* silicon-arsenic-tellurium-sulfur glass (6 at.% Si, 27 at.% As, 49 at.% Te and 18 at.% S): r2SCAN with HSE06's shift (remark: a learned potential made the glass) n (λ = 1550 nm) 3.791